Computed values

Within rev-vdW-DF2, the reaction Al(CH3CH(CH2)CH3)3* → Al(CH3CH(CH2)CH3)2* + CH3CH(CH2)CH3* on Al/Ni-terminated NiAl(110) precovered with 1.8 (Cp) per nm² (supercell area of 1.64 nm²) (remark: this method missed its lab check on clean surfaces' barriers; an adsorbed state may be short-lived; the saddle has no imaginary mode on a rigid slab; getting through the layer probably has a higher barrier) is found to have an activation barrier from the adsorbed reactant of 0.31 eV.

Within DD-r2SCAN, Rh_Zr in m-zirconium dioxide (net spin moment: 2 μB for charge +1, 1 μB for charge 0) is found to have a transition level above valence band (+1/0) of 1.35 eV and a transition level below conduction band (+1/0) of 4.66 eV.

cubic Pd₃LaS₄ in Pm3̄n (r2SCAN lattice parameters and atomic positions) was studied in LAK + Boltzmann transport with a constant relaxation time (remark: the same calculation in r2SCAN missed its lab check on Hall coefficients for a constant mean free path; the mean Hall coefficient's sign depends on the scattering that is assumed), where its ordinary weak-field Hall coefficient at 295 K (negative if electron-like) equals -6.67 ×10⁻¹⁰ m³/C.

A Zn atom (bonded to 4 O; 2.36 Å from the defect) at interstitial H (charge -1; as a hydroxyl; nearest metals Zn at 2.4 Å, Zn at 2.4 Å, Ga at 2.6 Å, In at 2.9 Å and In at 3.5 Å) in low-density a-InGaZnO₄ (ρ = 5.24 g/cm³) was studied in LAK on r2SCAN geometries (remark: such values missed their lab check; a learned potential made the glass; it may ionize in a larger cell; metals trap two of the electrons, and in HSE06 such forms are almost never as stable as charge +1), where its quadrupole coupling C_Q of ⁶⁷Zn equals -10.9 MHz.

Within HSE06 on r2SCAN geometries, an O vacancy (charge +1) in amorphous In-Ga-Zn-O (In:Ga:Zn = 4:1:1) (remark: not checked against measurements; a learned potential made the glass; such forms are almost never the stable ones; most sites may ionize in a larger cell) is found to have a standard deviation of the whole ESR pattern from In, Ga and H hyperfine splittings (mean over 11 sites) of 268.5 mT, a standard deviation of the whole ESR pattern from In, Ga and H hyperfine splittings (lowest of 11 sites) of 69.5 mT, a standard deviation of the whole ESR pattern from In, Ga and H hyperfine splittings (highest of 11 sites) of 662.0 mT and a scatter (1σ) of the standard deviation of the whole ESR pattern from In, Ga and H hyperfine splittings (over 11 sites) of 163.3 mT.

The reaction N-H* + SiMe3(NC4H8) → N-SiMe3* + pyrrolidine (first ligand exchange) on β-Si₃N₄ (0001) surface with NH₂ and NH densities of 6.0 and 6.0 nm⁻², respectively (1.50 nm² supercell) was studied in rev-vdW-DF2//r2SCAN+rVV10 (remark: r2SCAN+rVV10 missed its lab check on barriers), where its activation barrier (from the adsorbed state) equals 1.59 eV, its transition-state energy (relative to the separated reactants) equals 1.03 eV, its reverse barrier (from the adsorbed products) equals 1.63 eV and its overall barrier (largest rise from any state to a later one, desorption included) equals 1.59 eV.

Within r2SCAN+rVV10, the etch step (*NH)SiF3 + H2O(g) → *NH2 + SiF3(OH)(g) (H2O breaking the last Si-N back bond) on hydroxylated α-cristobalite SiO₂(101) (4.9 OH/nm², single silanols) (cell area 1.63 nm²) (remark: not checked against measurements; a better way to the gas may need less) is found to have a desorption energy of the gaseous product of 1.03 eV.

the reaction cyclo[CH(SiI₃)CHCHCHCH]* → cyclo[CH(SiI₂)CHCHCHCH]* + I* on Si-terminated TaSi₂(101̄2) was studied in rev-vdW-DF2 (remark: not checked against measurements; the surface itself rearranges), where its reaction energy (each species adsorbed separately) equals -1.63 eV.